DFT results

Task: estimate the r2SCAN+rVV10 result for the band of the antisymmetric C-H stretch of CH2 bonded to C and Ir (one mode per cell) at the reacting site before the step ZnEt* → Zn* + Et* (earlier: ZnEt2 dissociates at its bond to Et) on bare Ir(111) (1.0 nm² cell) (remark: noisy force constants).
Answer: k∥ (Cartesian, interatomic, along the bond) 29.4 eV/Å²